- TlTaCl6 (space group C2/c): r2SCAN meta-GGA ion-clamped dielectric constant 4.05
- chalcopyrite CuInS2 (space group I-42d): r2SCAN meta-GGA ion-clamped dielectric constant 9.21, frequency of the lowest-lying optical mode 72 cm^-1, ω_max(Γ) with LO–TO splitting 339 cm^-1, highest principal index of refraction 3.05, average In BEC 2.90 e; vs measured: electronic permittivity = 6.3 (chalcopyrite, from refractive index squared)
- KNa2Nb3O9 (space group P3c1, no. 158): r2SCAN meta-GGA ion-clamped dielectric constant 4.90
- Ba2TiO4 (space group Cmcm, no. 63): r2SCAN meta-GGA ion-clamped dielectric constant 4.63, frequency of the lowest-lying optic mode at the zone centre 49 cm^-1, ω_max(Γ) with LO–TO splitting 624 cm^-1, average frequency ω_avg of the polar lattice vibrations 164 cm^-1